1. O at an interstitial site in amorphous Ga-Zn oxide (Ga:Zn = 1:2 at. ratio): HSE06 (remark: a learned potential made the glass; not checked against measurements; it may sooner change its charge at most sites; a lower hop is often missed) standard deviation over sites of the lowest single-hop barrier (charge 0, the O-O bond passes to another pair of O) 0.35 eV
2. gaseous Sc(NMe2)3, name: tris(dimethylamido)scandium: ωB97X-D3(BJ) Hirshfeld charge on the Sc atom 0.68 e, Hirshfeld charge on each dimethylamido ligand -0.23 e
3. hydrogenated silicon-rich silicon nitride (SRN, a-SiN:H, H atomic fraction 13%) represented by Si₅₂N₅₆H₁₆, reaction Si-Si + HCl → Si-Cl + H-Si of one molecule with one Si-Si bond, at one 2.28 Å bond picked as typical, with the attacked Si bonded to 2 N and 2 Si, and the leaving Si to 2 N and 2 Si at angles of 86°, 102° and 119° to the bond, before the molecule comes: r2SCAN+rVV10 (remark: the glass is a bond-switching model) Bader charge of the attacked Si 1.44 e, Bader charge of the leaving Si 1.45 e
4. clean Y₂O₃(111) surface of the bixbyite phase, ligand transfer O* + MoF6 → O-MoF5* + F*, which hands F to a top Y atom (originally bonded to 5 O), 1.94 nm² cell: HSE06-D3(BJ)//r2SCAN+rVV10 (remark: not checked against measurements; its electronic state is in doubt) reaction energy (from the separated reactants to the product) -3.30 eV